Simulation summary

When orthorhombic tungstia [Pbcn] (at a pressure of 12 GPa) is calculated with GGA-PBEsol (remark: doubtful: the result may have an error that comes from the set-up or the analysis), the hole mass (harmonic mean over directions) is 2.252 m_e. When Ba2Sc3GaO8 [P3] is calculated with GGA-PBEsol (remark: doubtful), the hole mass (harmonic mean over directions) is 2.797 m_e. When RbBaCl₃ [R3̄] is calculated with GGA-PBEsol (remark: doubtful: two programs disagree under PBEsol), the hole mass (harmonic mean over directions) is 5.010 m_e. When CdBe2S2Se [R3m] is calculated with GGA-PBEsol, the hole mass (harmonic mean over directions) is 0.431 m_e, the shear modulus (Hill average) is 34.78 GPa, the Young's modulus (Hill average) is 89.91 GPa, the elastic constant C11 is 111.5 GPa and the elastic constant C12 is 45.01 GPa. We ran mBJ on InAlB₂N₄ [P3m1] and found that its hole mass (harmonic mean over directions) is 0.782 m_e and its median energy of the optical transitions is 9.488 eV. We ran optB88-vdW on CBr3F3Ge [C2/m] and found that its hole mass (harmonic mean over directions) is 2.181 m_e. When C₈H₆N₂O₂S₄ [P1̄] (at a pressure of 1 GPa) is calculated with rVV10, the hole mass (harmonic mean over directions) is 0.620 m_e. We ran r²SCAN on Zn2Cd2S2SeTe [Ama2] and found that its hole mass (harmonic mean over directions) is 0.285 m_e, its median energy of the optical transitions is 5.567 eV and its energy relative to the C2 order is 18.03 meV/atom. We ran GGA-PBEsol on RbInI₄O₁₂ [C2] (remark: doubtful) and found that its hole mass (harmonic mean over directions) is 2.372 m_e. We ran LMBJ on Pb₃MgS₄ [Cmmm] and found that its hole mass (harmonic mean over directions) is 0.164 m_e. When Sc₂Si₄O₁₁ [P1̄] is calculated with SCAN (remark: doubtful), the hole mass (harmonic mean over directions) is 6.188 m_e. We ran GGA-PBEsol on Ag₂B₂S₃Se [P1] (ordered P1 structure with 42% unlike-atom pairs) (remark: doubtful) and found that its hole mass (harmonic mean over directions) is 0.788 m_e. We ran rev-vdW-DF2 on BiNS₂F₆ [Cmmm] ([100]–[010] shear strain: +0.75%) (remark: doubtful) and found that its hole mass (harmonic mean over directions) is 3.838 m_e. When As₄TeO₇ [P1̄] is calculated with rev-vdW-DF2, the hole mass (harmonic mean over directions) is 1.886 m_e. We ran r²SCAN on Mg3MoO6 [C2/m] (remark: doubtful) and found that its hole mass (harmonic mean over directions) is 2.656 m_e. We ran rVV10 on carbon ditelluride [Pnma] and found that its hole mass (harmonic mean over directions) is 0.539 m_e.